Calculations on carborundum (P63mc) (4H, uniaxial compressive stress along [2-1-10]) with DFT (r2SCAN) (remark: past the first instability in r2SCAN) yield a change in volume when compressed to 18% strain of -14.6 %, a change in volume when compressed to 20% strain of -15.2 %, a change in volume when compressed to 21% strain of -15.3 % and a change in volume when compressed to 22% strain of -15.0 %. With PBE0-D3(BJ), we obtain for gaseous Ag(nacnac) (nacnac: N,N'-dimethyl-2,4-pentanediiminato) an Ag-N bond length (central atom to ligand) of 2.121 Å, an IAO atomic charge at the Ag centre of 0.65 e and a Bader charge of the central Ag atom of 0.54 e. Calculations on MeCHO adsorbed on bare Mo(110) (associative (non-dissociative) adsorption at 0.89 nm⁻²) with vdW-DF2 yield a shortest adsorbate–surface O–Mo distance of 2.12 Å. Calculations on an isolated pair of neutral Mg and Co atoms (lowest electronic state found, spin-unrestricted) with scalar-relativistic r2SCAN yield a N_α − N_β at R = 0.15 Å of 1, a N_α − N_β at R = 0.2 Å of 1, a N_α − N_β at R = 0.25 Å of 1, a N_α − N_β at R = 0.3 Å of 1, a N_α − N_β at R = 0.35 Å of 1 and a N_α − N_β at R = 0.4 Å of 1. Calculations on the gas-phase reaction Hf(nBu)Cl3 → HfHCl3 + C4H8 (C4H8: 1-butene) with ωB97M(2)//PBE0-D3(BJ) (remark: not checked against measurements; the saddle lies below the separated products) yield a ΔH^‡(298 K), single step of 113.2 kJ/mol. Calculations on the first transition state in the aqueous cleavage of the Si-N bond of Si(NH2)2F-NH2 (a cluster model of silicon nitride) by HF (3 further explicit waters, etchant at 1 mol/L, associative path; at this point: Si-F forms) with ωB97M-V/SMD//B3LYP-D4 yield a Wiberg bond index of the Si–N bond to the leaving group of 0.88, a partial charge on the central Si from IAO population analysis of 1.90 e, a net atomic charge of the leaving N from IAO population analysis of -1.05 e and a Wiberg bond index of the forming Si–F bond of 0.06. With HSE06 on r2SCAN geometries, we obtain for an O atom (bonded to 3 In and 1 Zn; 2.66 Å from the defect) at interstitial H (charge -1; as a hydroxyl; nearest metals Zn at 2.2 Å, Zn at 2.4 Å, In at 2.6 Å, In at 2.6 Å and In at 2.7 Å) in amorphous In-Zn mixed oxide with a molar In-to-Zn ratio of 1:1 (remark: such values missed their lab check; a learned potential made the glass; metals trap two of the electrons, and in HSE06 such forms are almost never as stable as charge +1; includes a lasting rearrangement of the glass) a ¹⁷O NMR quadrupolar coupling parameter C_Q of -1.64 MHz. Calculations on an isolated neutral La–Os atom pair (unrestricted formalism, lowest electronic state obtained) with scalar-relativistic r2SCAN yield a ⟨S²⟩ value at R = 0.4 Å of 0.76, a ⟨S²⟩ value at R = 0.45 Å of 3.76, a ⟨S²⟩ value at R = 0.5 Å of 3.76, a ⟨S²⟩ value at R = 0.6 Å of 3.76, a ⟨S²⟩ value at R = 0.7 Å of 3.77 and a ⟨S²⟩ value at R = 0.8 Å of 3.76. With DFT (r2SCAN), we obtain for wurtzite ZnO with Mg on 66.7% of the cation sites ((0001) film at +2% biaxial strain, one quasi-random Mg32Zn16O48 cell, uniform polarization reversal through the layered hexagonal structure) (remark: the same calculation in r2SCAN+rVV10 missed its lab check; real films switch at far lower fields) an intrinsic coercive field from the maximum slope of the switching path, forward of 7.6 MV/cm and an intrinsic E_c from the steepest slope of the path (backward) of 7.6 MV/cm. Calculations on the gas-phase dissociative electron attachment e⁻ + GeMeEt → GeEt⁻ + CH3 with CCSD(T)//ωB97X-D3(BJ) (remark: not checked against measurements) yield a thermochemical reaction threshold ΔE(0 K) of 1.85 eV. Calculations on Al_Zr–V_Zr defect complex in zirconium trialuminide (Pm-3m) with DFT (r2SCAN) (remark: this method missed its lab check on diffusion in compounds) yield a defect formation energy (effective), E_f^eff, for the on-stoichiometry crystal at 300 °C of 2.40 eV. Calculations on the reaction of [Cu(H2O)6]²⁺ with C5H7O2⁻ in water to give [Cu(C5H7O2)(H2O)4]⁺ and 2 H2O (ligand, in any protonation state: acetylacetonate) with PBE0-D3(BJ)/SMD//B3LYP-D4 with 12 explicit outer waters (remark: the same calculation in ωB97M-V/SMD missed its lab check; the method's mean absolute error on like measurements is 2.2 log units) yield a decadic logarithm of the complexation constant at 25 °C of 12.9.